With r2SCAN+rVV10 with HSE06 band edges, we obtain for monolayer MoSSe (S side down) on Pt(111) (remark: this method failed a lab check: a barrier's change between two contacts, against spectra) an electron barrier height of 0.726 eV and a hole barrier height of 1.222 eV.

With r2SCAN+rVV10 with HSE06 band edges, we obtain for LiPd(10-10) (P-6m2) on top of Ho2O3(110) (Ia-3) (remark: this method failed a lab check: a barrier's change between two metals on one substrate; 4f levels left out) an electron barrier height of 2.02 eV and a hole barrier height of 3.51 eV.

With r2SCAN with HSE06 band edges, we obtain for the CrP2/3C-SiC(001) interface (remark: this method failed its lab check) an electron barrier height of 0.07 eV and a hole barrier height of 2.15 eV.

With r2SCAN+rVV10 with HSE06 band edges, we obtain for I4/mmm SrGa4(101) on Cmc21 Al4CO4(010) (remark: this method failed a lab check: a barrier's change between two metals on one substrate) an electron barrier height of 1.45 eV and a hole barrier height of 3.76 eV.

With r2SCAN+rVV10 with HSE06 band edges, we obtain for P63/mmc NiSb(10-10) on Pnna GeAsSe(001) (remark: this method failed a lab check: a barrier's change between two metals on one substrate) an electron barrier height of 0.85 eV and a hole barrier height of 1.43 eV.

With r2SCAN with HSE06 band edges, we obtain for NiSi2 on Si(111), with segregated B (remark: this method failed its lab check) an electron barrier height of 1.03 eV and a hole barrier height of 0.09 eV.

With r2SCAN with HSE06 band edges, we obtain for Ti3Au on F-terminated diamond(001) (remark: this method failed its lab check) an electron barrier height of 0.33 eV and a hole barrier height of 4.96 eV.

With r2SCAN+rVV10 with HSE06 band edges, we obtain for CoGa3(001) (P42/mnm) on top of CdS(110) (F-43m) (remark: this method failed a lab check: a barrier's change between two metals on one substrate) an electron barrier height of -0.05 eV and a hole barrier height of 2.16 eV.

With r2SCAN+rVV10 with HSE06 band edges, we obtain for the RuAl(110)/Sr-ended orthorhombic perovskite-structured SrZrO3(101) interface an electron barrier height of 1.75 eV.

Calculations on ZrTe(11-20) (P-6m2) on top of Y3TaO7(110) (C2221) with r2SCAN+rVV10 with HSE06 band edges (remark: this method failed a lab check: a barrier's change between two metals on one substrate) yield an electron barrier height of 0.40 eV and a hole barrier height of 4.67 eV.

Calculations on a film of a-Y0.6Al0.4O0.91N0.39 on Si with r2SCAN with hybrid band edges (remark: a learned potential made the glass; this method failed its lab check) yield a ΔE_c (insulator relative to the semiconductor) of 1.433 eV and a ΔE_v (hole barrier) of 1.738 eV.

Calculations on the HfCo/diamond(001) interface with r2SCAN with HSE06 band edges (remark: this method failed its lab check) yield an electron barrier height of 4.40 eV and a hole barrier height of 0.89 eV.